| Compound | Space group | Case | Method | Remark | Result |
|---|---|---|---|---|---|
| Sc3As2 | Pnma | r2SCAN structure, axes b < a < c | PBEsol + Boltzmann transport with a constant relaxation time | the same calculation in r2SCAN missed its lab check on Hall coefficients for a constant mean free path; the mean Hall coefficient's sign depends on the scattering that is assumed; so anisotropic that a polycrystal's value can lie far from the mean | ordinary weak-field Hall coefficient at 295 K (negative if electron-like) (field along a) 0.409 ×10⁻¹⁰ m³/C; ordinary weak-field Hall coefficient at 295 K (negative if electron-like) (field along b) 15.5 ×10⁻¹⁰ m³/C; ordinary weak-field Hall coefficient at 295 K (negative if electron-like) (field along c) -1.26 ×10⁻¹⁰ m³/C; ordinary weak-field Hall coefficient at 295 K (negative if electron-like) (averaged over directions) 4.89 ×10⁻¹⁰ m³/C |
| La2TeI2 | R-3m | r2SCAN structure | PBEsol + Boltzmann transport with a constant relaxation time | the same calculation in r2SCAN missed its lab check on Hall coefficients for a constant mean free path; without dispersion, so weakly bound layers or chains may lie too far apart; the mean Hall coefficient's sign depends on the scattering that is assumed; so anisotropic that a polycrystal's value can lie far from the mean; numerically unsure, as it hardly conducts in one direction | ordinary weak-field Hall coefficient at 295 K (negative if electron-like) (field along a) 7.33 ×10⁻¹⁰ m³/C; ordinary weak-field Hall coefficient at 295 K (negative if electron-like) (field along c) -1.21 ×10⁻¹⁰ m³/C; ordinary weak-field Hall coefficient at 295 K (negative if electron-like) (averaged over directions) 4.49 ×10⁻¹⁰ m³/C |
| zirconium tin silicide (Zr5Sn3Si) | #193 | crystal structure from r2SCAN | r2SCAN + Boltzmann transport with a constant mean free path | this method missed its lab check; the bands' parts of the mean Hall coefficient nearly cancel, so unequal scattering could change even its sign; so anisotropic that a polycrystal's value can lie far from the mean | ordinary weak-field Hall coefficient at 295 K (negative if electron-like) (field along a) -1.33 ×10⁻¹⁰ m³/C; ordinary weak-field Hall coefficient at 295 K (negative if electron-like) (field along c) -2.50 ×10⁻¹⁰ m³/C; ordinary weak-field Hall coefficient at 295 K (negative if electron-like) (averaged over directions) -1.72 ×10⁻¹⁰ m³/C |
| PdPb2 intermetallic | #140 | crystal structure from r2SCAN | PBEsol + Boltzmann transport with a constant mean free path | the same calculation in r2SCAN missed its lab check; a component's sign depends on the scattering that is assumed | ordinary weak-field Hall coefficient at 295 K (negative if electron-like) (field along a) -0.948 ×10⁻¹⁰ m³/C; ordinary weak-field Hall coefficient at 295 K (negative if electron-like) (field along c) -2.66 ×10⁻¹⁰ m³/C; ordinary weak-field Hall coefficient at 295 K (negative if electron-like) (averaged over directions) -1.52 ×10⁻¹⁰ m³/C |
| MgAg2Cd intermetallic | #225 | crystal structure from r2SCAN | r2SCAN + SOC + Boltzmann transport with a constant mean free path | the same calculation in r2SCAN missed its lab check | ordinary weak-field Hall coefficient at 295 K (negative if electron-like) 0.599 ×10⁻¹⁰ m³/C |
| low-temperature triclinic IrTe2 | - | relaxed using the r2SCAN functional, a the shortest axis and c the longest | r2SCAN + SOC + Boltzmann transport with a constant relaxation time | the same calculation in r2SCAN missed its lab check on Hall coefficients for a constant mean free path; without dispersion, so weakly bound layers or chains may lie too far apart; the mean Hall coefficient's sign depends on the scattering that is assumed; so anisotropic that a polycrystal's value can lie far from the mean | ordinary weak-field Hall coefficient at 295 K (negative if electron-like) (averaged over directions) 1.69 ×10⁻¹⁰ m³/C |
| calcium palladium germanide (Ca5Pd6Ge6) | #229 | crystal structure from r2SCAN | r2SCAN + Boltzmann transport with a constant mean free path | this method missed its lab check; the mean Hall coefficient's sign depends on the scattering that is assumed | ordinary weak-field Hall coefficient at 295 K (negative if electron-like) 3.77 ×10⁻¹⁰ m³/C |
| nickel rhodium phosphide (NiRhP) | #129 | crystal structure from r2SCAN | r2SCAN + SOC + Boltzmann transport with a constant relaxation time | the same calculation in r2SCAN missed its lab check on Hall coefficients for a constant mean free path; a component's sign depends on the scattering that is assumed | ordinary weak-field Hall coefficient at 295 K (negative if electron-like) (field along a) -2.23 ×10⁻¹⁰ m³/C; ordinary weak-field Hall coefficient at 295 K (negative if electron-like) (field along c) 4.64 ×10⁻¹⁰ m³/C; ordinary weak-field Hall coefficient at 295 K (negative if electron-like) (averaged over directions) 0.062 ×10⁻¹⁰ m³/C |
| palladium thallium selenide (Pd3Tl2Se2) | #166 | crystal structure from r2SCAN | HSE06 + Boltzmann transport with a constant relaxation time | the same calculation in r2SCAN missed its lab check on Hall coefficients for a constant mean free path | ordinary weak-field Hall coefficient at 295 K (negative if electron-like) (field along a) -6.00 ×10⁻¹⁰ m³/C; ordinary weak-field Hall coefficient at 295 K (negative if electron-like) (field along c) -6.63 ×10⁻¹⁰ m³/C; ordinary weak-field Hall coefficient at 295 K (negative if electron-like) (averaged over directions) -6.21 ×10⁻¹⁰ m³/C |
| IrBi2 intermetallic | #14 | r²SCAN geometry, b < a < c setting | r2SCAN + SOC + Boltzmann transport with a constant relaxation time | the same calculation in r2SCAN missed its lab check on Hall coefficients for a constant mean free path; without dispersion, so weakly bound layers or chains may lie too far apart; its Fermi surface is small, so slight doping could change this greatly; so anisotropic that a polycrystal's value can lie far from the mean | ordinary weak-field Hall coefficient at 295 K (negative if electron-like) (averaged over directions) -499 ×10⁻¹⁰ m³/C |
| HfAuGa intermetallic | #187 | crystal structure from r2SCAN | r2SCAN + SOC + Boltzmann transport with a constant relaxation time | the same calculation in r2SCAN missed its lab check on Hall coefficients for a constant mean free path; the mean Hall coefficient's sign depends on the scattering that is assumed | ordinary weak-field Hall coefficient at 295 K (negative if electron-like) (field along a) 18.8 ×10⁻¹⁰ m³/C; ordinary weak-field Hall coefficient at 295 K (negative if electron-like) (field along c) 44.3 ×10⁻¹⁰ m³/C; ordinary weak-field Hall coefficient at 295 K (negative if electron-like) (averaged over directions) 27.3 ×10⁻¹⁰ m³/C |
| tungsten cobalt boride (W3CoB3) | #63 | relaxed using the r2SCAN functional, a the shortest axis and c the longest | LAK + Boltzmann transport with a constant mean free path | the same calculation in r2SCAN missed its lab check; the mean Hall coefficient's sign depends on the scattering that is assumed | ordinary weak-field Hall coefficient at 295 K (negative if electron-like) (field along a) 2.37 ×10⁻¹⁰ m³/C; ordinary weak-field Hall coefficient at 295 K (negative if electron-like) (field along b) 3.08 ×10⁻¹⁰ m³/C; ordinary weak-field Hall coefficient at 295 K (negative if electron-like) (field along c) -3.84 ×10⁻¹⁰ m³/C; ordinary weak-field Hall coefficient at 295 K (negative if electron-like) (averaged over directions) 0.537 ×10⁻¹⁰ m³/C |
| Heusler ScCu2Ga | Fm-3m | r2SCAN structure | r2SCAN + Boltzmann transport with a constant relaxation time | this method missed its lab check on Hall coefficients for a constant mean free path | ordinary weak-field Hall coefficient at 295 K (negative if electron-like) 0.109 ×10⁻¹⁰ m³/C |
| RhSn4 intermetallic | #142 | crystal structure from r2SCAN | r2SCAN + SOC + Boltzmann transport with a constant mean free path | the same calculation in r2SCAN missed its lab check; a component's sign depends on the scattering that is assumed | ordinary weak-field Hall coefficient at 295 K (negative if electron-like) (field along a) 1.43 ×10⁻¹⁰ m³/C; ordinary weak-field Hall coefficient at 295 K (negative if electron-like) (field along c) -3.30 ×10⁻¹⁰ m³/C; ordinary weak-field Hall coefficient at 295 K (negative if electron-like) (averaged over directions) -0.150 ×10⁻¹⁰ m³/C |
| LaZn5 | P6/mmm | r2SCAN structure | LAK + Boltzmann transport with a constant relaxation time | the same calculation in r2SCAN missed its lab check on Hall coefficients for a constant mean free path | ordinary weak-field Hall coefficient at 295 K (negative if electron-like) (field along a) 4.22 ×10⁻¹⁰ m³/C; ordinary weak-field Hall coefficient at 295 K (negative if electron-like) (field along c) 10.0 ×10⁻¹⁰ m³/C; ordinary weak-field Hall coefficient at 295 K (negative if electron-like) (averaged over directions) 6.15 ×10⁻¹⁰ m³/C |
| Al3Ni | Pnma | r2SCAN structure, axes c < a < b | LAK + Boltzmann transport with a constant mean free path | the same calculation in r2SCAN missed its lab check; a component's sign depends on the scattering that is assumed | ordinary weak-field Hall coefficient at 295 K (negative if electron-like) (field along a) 6.99 ×10⁻¹⁰ m³/C; ordinary weak-field Hall coefficient at 295 K (negative if electron-like) (field along b) 1.95 ×10⁻¹⁰ m³/C; ordinary weak-field Hall coefficient at 295 K (negative if electron-like) (field along c) 3.27 ×10⁻¹⁰ m³/C; ordinary weak-field Hall coefficient at 295 K (negative if electron-like) (averaged over directions) 4.07 ×10⁻¹⁰ m³/C |
| YPtSi | Pnma | r2SCAN structure, axes b < a < c | PBEsol + Boltzmann transport with a constant mean free path | the same calculation in r2SCAN missed its lab check; a component's sign depends on the scattering that is assumed; so anisotropic that a polycrystal's value can lie far from the mean | ordinary weak-field Hall coefficient at 295 K (negative if electron-like) (field along a) 4.71 ×10⁻¹⁰ m³/C; ordinary weak-field Hall coefficient at 295 K (negative if electron-like) (field along b) -1.68 ×10⁻¹⁰ m³/C; ordinary weak-field Hall coefficient at 295 K (negative if electron-like) (field along c) 2.83 ×10⁻¹⁰ m³/C; ordinary weak-field Hall coefficient at 295 K (negative if electron-like) (averaged over directions) 1.95 ×10⁻¹⁰ m³/C |
| GeNb3S6 | #193 | crystal structure from r2SCAN | LAK + Boltzmann transport with a constant mean free path | the same calculation in r2SCAN missed its lab check; so anisotropic that a polycrystal's value can lie far from the mean | ordinary weak-field Hall coefficient at 295 K (negative if electron-like) (field along a) 11.0 ×10⁻¹⁰ m³/C; ordinary weak-field Hall coefficient at 295 K (negative if electron-like) (field along c) 14.8 ×10⁻¹⁰ m³/C; ordinary weak-field Hall coefficient at 295 K (negative if electron-like) (averaged over directions) 12.3 ×10⁻¹⁰ m³/C |
| B2 ScRu | Pm-3m | r2SCAN structure | PBEsol + Boltzmann transport with a constant mean free path | the same calculation in r2SCAN missed its lab check | ordinary weak-field Hall coefficient at 295 K (negative if electron-like) 0.929 ×10⁻¹⁰ m³/C |
| Zr2Si | I4/mcm | r2SCAN structure | r2SCAN + SOC + Boltzmann transport with a constant relaxation time | the same calculation in r2SCAN missed its lab check on Hall coefficients for a constant mean free path; a component's sign depends on the scattering that is assumed; so anisotropic that a polycrystal's value can lie far from the mean | ordinary weak-field Hall coefficient at 295 K (negative if electron-like) (field along a) 0.855 ×10⁻¹⁰ m³/C; ordinary weak-field Hall coefficient at 295 K (negative if electron-like) (field along c) 16.7 ×10⁻¹⁰ m³/C; ordinary weak-field Hall coefficient at 295 K (negative if electron-like) (averaged over directions) 6.14 ×10⁻¹⁰ m³/C |
| ZrAu3 | Pmmn | r2SCAN structure, axes a < c < b | r2SCAN + Boltzmann transport with a constant relaxation time | this method missed its lab check on Hall coefficients for a constant mean free path; the mean Hall coefficient's sign depends on the scattering that is assumed; so anisotropic that a polycrystal's value can lie far from the mean | ordinary weak-field Hall coefficient at 295 K (negative if electron-like) (field along a) -3.12 ×10⁻¹⁰ m³/C; ordinary weak-field Hall coefficient at 295 K (negative if electron-like) (field along b) -1.19 ×10⁻¹⁰ m³/C; ordinary weak-field Hall coefficient at 295 K (negative if electron-like) (field along c) -1.33 ×10⁻¹⁰ m³/C; ordinary weak-field Hall coefficient at 295 K (negative if electron-like) (averaged over directions) -1.88 ×10⁻¹⁰ m³/C |
| LaPd5 | P6/mmm | r2SCAN structure | HSE06 + Boltzmann transport with a constant mean free path | the same calculation in r2SCAN missed its lab check | ordinary weak-field Hall coefficient at 295 K (negative if electron-like) (field along a) 1.20 ×10⁻¹⁰ m³/C; ordinary weak-field Hall coefficient at 295 K (negative if electron-like) (field along c) 2.31 ×10⁻¹⁰ m³/C; ordinary weak-field Hall coefficient at 295 K (negative if electron-like) (averaged over directions) 1.57 ×10⁻¹⁰ m³/C |
| platinum zinc phosphide (Pt5ZnP) | #123 | crystal structure from r2SCAN | LAK + Boltzmann transport with a constant mean free path | the same calculation in r2SCAN missed its lab check | ordinary weak-field Hall coefficient at 295 K (negative if electron-like) (field along a) 5.32 ×10⁻¹⁰ m³/C; ordinary weak-field Hall coefficient at 295 K (negative if electron-like) (field along c) 1.85 ×10⁻¹⁰ m³/C; ordinary weak-field Hall coefficient at 295 K (negative if electron-like) (averaged over directions) 4.17 ×10⁻¹⁰ m³/C |
| Chevrel LiMo6S8 | - | crystal structure from r2SCAN | PBEsol + Boltzmann transport with a constant relaxation time | the same calculation in r2SCAN missed its lab check on Hall coefficients for a constant mean free path | ordinary weak-field Hall coefficient at 295 K (negative if electron-like) (field along a) 1.47 ×10⁻¹⁰ m³/C; ordinary weak-field Hall coefficient at 295 K (negative if electron-like) (field along c) -0.326 ×10⁻¹⁰ m³/C; ordinary weak-field Hall coefficient at 295 K (negative if electron-like) (averaged over directions) 0.873 ×10⁻¹⁰ m³/C |